CaCl₆KV (P3̄1c)
functional: r²SCAN+U+rVV10
depth of the opposite-spin VBM below the overall VBM: 1.02 eV
conduction band edge splitting ΔE_c between spin channels: 1.22 eV

CaNpO₆Sr₂ (P2₁/c)
functional: r²SCAN+U
depth of the opposite-spin VBM below the overall VBM: 0.03 eV
conduction band edge splitting ΔE_c between spin channels: 0.12 eV